DFT results

| formula | space group | case | functional | remark | result |
|---|---|---|---|---|---|
| Sb3InO4Se2 | No. 38 | external pressure of 8 GPa | PBEsol | - | volume per atom 15.2 Å^3/atom |
| KLaTi2O6 | P4/mmm | - | r²SCAN | - | ρ 5.133 g/cm3; nearest-neighbor distance averaged over all atoms 2.101 angstrom; length of lattice vector a 3.906 angstrom; c 7.840 angstrom; average Ti-site bond length (6 nearest neighbors) 1.963 angstrom |
| Ag2Tl2AsCl | No. 31 | - | PBE | - | volume per atom 29.1 Å^3/atom |
| SnGe3 | R3m | -0.5% biaxial strain in the (0001) plane | LAK | doubtful: the k-mesh, or the interpolation on it, may be too coarse | mean density of states in a window of roughly ±0.2 eV centred on E_F 0.017 states/eV per atom |